First-principles data

B2GP-PLYP-D3(BJ)//ωB97X-D3(BJ) gives the gas-phase dissociative ionization e⁻ + Nb(NtBu)H → Nb(NtBu) + H⁺ + 2 e⁻ (remark: not checked against measurements) a thermochemical threshold at 0 K of 16.38 eV.
r2SCAN-D4//ωB97X-D3(BJ) gives e + ReF → Re+ + F- + e (ion-pair production, gas phase) (remark: not checked against measurements; includes a large, rough spin-orbit shift; a ground state's spin is unsure) a thermochemical threshold at 0 K of 8.80 eV.
PBE0-D3(BJ)//ωB97X-D3(BJ) predicts that the gas-phase DEA pathway of IrF(NH2) with IrF⁻ as the ionic fragment and NH2 as the neutral fragment (remark: not checked against measurements; a ground state's spin is unsure) has a thermochemical threshold at 0 K of 2.00 eV.
CCSD(T)//ωB97X-D3(BJ) gives the gas-phase dissociative ionization e⁻ + InH2(NH3) → InH2⁺ + NH3 + 2 e⁻ (remark: not checked against measurements) a thermochemical threshold at 0 K of 7.27 eV.
r2SCAN-D4//ωB97X-D3(BJ) gives the gas-phase dissociative ionization e⁻ + GeH(OMe) → GeH + OCH3⁺ (rearranged) + 2 e⁻ (remark: not checked against measurements) a thermochemical threshold at 0 K of 11.06 eV.
PBE0-D3(BJ)//ωB97X-D3(BJ) predicts that electron-impact ion-pair formation from gas-phase IrCl2(NH2) giving IrCl(NH2)⁺ and Cl⁻ (remark: not checked against measurements) has a thermochemical threshold at 0 K of 8.38 eV.
ωB97M-V//ωB97X-D3(BJ) predicts that the gas-phase dissociative ionization e⁻ + SiCl3(NMe2) → SiCl3 + NMe2⁺ + 2 e⁻ (remark: not checked against measurements; a ground state's spin is unsure; the ion is taken intact, though it has a lower isomer) has a thermochemical threshold at 0 K of 13.03 eV.
B2GP-PLYP-D3(BJ)//ωB97X-D3(BJ) gives electron-impact ion-pair formation from gas-phase RhCl(NH2) giving Rh(NH2)⁺ and Cl⁻ (remark: not checked against measurements; a ground state's spin is unsure) a thermochemical threshold at 0 K of 7.42 eV.